DFT results

At the r²SCAN+rVV10 level, EuMg3(BF4)8 (#1) (remark: the magnetic order is undecided) shows a net magnetic moment μ of 0.16 μB/atom.
At the GW (G₀W₀@r²SCAN) level, RbAlO2 (Fd-3m) shows a calculated E_gap of 6.57 eV.
At the DFT (r2SCAN) level, a (061) slab of ScGe2 (#63) shows a γ_surf of 1.01 J m⁻².
According to DFT (r2SCAN), the (110) surface of AgCu4ZnO8 (I-4m2) has a γ_surf of 0.94 J m⁻².
At the DFT (r2SCAN) level, BaSc31S32 (#99) shows a theoretical density of 3.67 g/cc, a signed distance to the hull of all other phases (positive above) of 50 meV per atom, a cohesive energy Ec of 5.54 eV atom⁻¹ and a DOS(EF) of 0.51 per eV per atom.
At the DFT (r2SCAN) level, Mo2Ni3Si Laves phase (remark: the magnetic order is undecided) shows a largest atomic magnetic moment of 0.43 μB, a μ0M of 0.00 T, a spin polarization ratio at the Fermi energy (absolute value) of 0.00 % and a min(E_non-FM) − EFM of 0.0 meV per magnetic atom.
At the DFT (r2SCAN) level, a (10-10) slab of CuZn2ScO4 (#164) shows a γ_surf of 1.11 J m⁻².
According to DFT (r2SCAN), (NH4)3NaSn4F12 (#1) has a bulk modulus B0 of 15 GPa.
According to DFT (r2SCAN), Na3NiAg2Sn3 (P-62m) has a net magnetic moment μ of 0.00 μB/atom.
At the DFT (r2SCAN) level, Ni7Pd2B8 (C2/m) shows a mean atomic volume of 8.8 Å³/atom.
According to DFT (r2SCAN), the neutral V(Hf) defect in Hf2Sb (#12) has a net moment change per monovacancy (ΔM_vac) of 0.00 μB.
According to r²SCAN+rVV10, HgBe4Te5 (#119) has a net magnetic moment μ of 0.00 μB/atom.
According to r²SCAN+rVV10, In3GaN4 (#121) has a calculated E_gap of 0.26 eV.
According to DFT (r2SCAN), the neutral V(O) defect in Sr2ScAsO6 (#225) has a net moment change per monovacancy (ΔM_vac) of 0.00 μB.
At the r²SCAN+rVV10 level, PtRuSbTe3 (#4) shows a shear modulus G of 62 GPa and a Young's modulus E of 158 GPa.
According to r²SCAN+rVV10, CsNaBa2Hg2Se2S2F2 (#12) has a shear modulus G of 20 GPa and a Young's modulus E of 52 GPa.
According to DFT (r2SCAN), Sc8Ti13C19 (#147) has a net magnetic moment μ of 0.00 μB/atom.
At the hybrid DFT (HSE06) level, LaBiO4 (#13) shows a calculated minimum direct band gap of 2.36 eV.
According to r²SCAN+U, cavoite (CaV3O7) (remark: the magnetic order is undecided) has a largest atomic magnetic moment of 0.71 μB, a μ0M of 0.00 T and a min(E_non-FM) − EFM of -1 meV per magnetic atom.
According to r²SCAN+rVV10, NaAc2O2 (#139) has a theoretical density of 5.36 g/cc and a cohesive energy Ec of 5.31 eV atom⁻¹.
According to DD-r²SCANH with spin-orbit coupling, InGeAsO6 (#102) has a calculated E_gap of 3.41 eV.
According to DFT (r2SCAN), orthorhombic inverse perovskite Ca3SiO (#62) has a net magnetic moment μ of 0.00 μB/atom.
According to DFT (r2SCAN), Ta4WNi15 (#87) has a mean atomic volume of 11.9 Å³/atom.
According to DFT (r2SCAN), Sc2Ga5IrO12 (#2) has a theoretical density of 6.03 g/cc and a cohesive energy Ec of 5.50 eV atom⁻¹.
At the DFT (r2SCAN) level, Lu6Fe4Pd5 (#65) shows a theoretical density of 10.69 g/cc, a signed distance to the hull of all other phases (positive above) of 132 meV per atom, a cohesive energy Ec of 4.87 eV atom⁻¹ and a DOS(EF) of 0.57 per eV per atom.
According to r²SCAN+rVV10, Ba8Pd2Au3 (C2/m) has a theoretical density of 5.67 g/cc, a signed distance to the hull of all other phases (positive above) of 31 meV per atom, a cohesive energy Ec of 3.45 eV atom⁻¹ and a DOS(EF) of 0.62 per eV per atom.
According to DFT (r2SCAN), the (10-13) surface of Zr9O2N4 (P-3c1) has a work function φ of 2.80 eV.
According to DFT (r2SCAN), In6IrO12 (#148) has a largest atomic magnetic moment of 1.14 μB, a μ0M of 0.00 T and a min(E_non-FM) − EFM of -5 meV per magnetic atom.
According to DFT (r2SCAN), NaCaSbO4 (Pnma) has an energy of the self-trapped hole level above the valence band maximum of 1.85 eV and a hole self-trapping energy of 0.67 eV.
According to DFT (r2SCAN), the neutral V(Pb) defect in Rb7LiPb8O12 (#1) has a net moment change per monovacancy (ΔM_vac) of 1.29 μB.
At the hybrid DFT (HSE06) level, GeTeSe (#9) shows a calculated minimum direct band gap of 1.94 eV and a calculated fundamental gap including spin–orbit effects of 1.38 eV.
At the DFT (r2SCAN) level, a (001) slab of MgB2C2 (#57) (remark: on (001), C next to Mg, H to C) shows a final-state energy for CH4 dissociation onto adjacent sites (r2SCAN) of -0.85 eV.